SCAN+rVV10 predicts that ordered Cs₀.₅Rb₀.₅Br (P4/mmm, no. 123) has a cell volume per atom of 36.4 Å³ per atom. PBEsol gives RbKPb₂S₃ (Cm, no. 8) a cell volume per atom of 32.8 Å³ per atom. HSE06 predicts that Sc₆Sn₂SiTe₃ (C2/m, no. 12) (at 0.5 GPa) has a cell volume per atom of 24.6 Å³ per atom. WC predicts that Ru₂GeO (R3m, no. 160) has a cell volume per atom of 13.1 Å³ per atom.